First-principles data

A surface Mo atom (bonded to H, O and 10 Mo, and to C of the adsorbate; 1.0 Å below the adsorbate-free surface's top heavy atom) beside intact adsorbed AlEt3 on p(2×1)-O/Mo(110) (0.5 ML, threefold hollow) (surface coverage 0.89 nm⁻²) was studied in RPBE ΔSCF on r2SCAN+rVV10 geometries (remark: its lab check passed, but had no case like this; at best metastable, as a reacted form is lower), where its core-level Mo 3d5/2 binding energy (from the Fermi level, calibrated to one measured line) equals 228.09 eV and its core-level Mo 3d5/2 binding-energy shift (relative to the substrate's own line) equals 0.19 eV.